Q: What does DFT-LDA give for a 2D slab of trigonal AlPSiS (#156) (3L) (remark: doubtful)?
A: The electron affinity is 6.01 eV.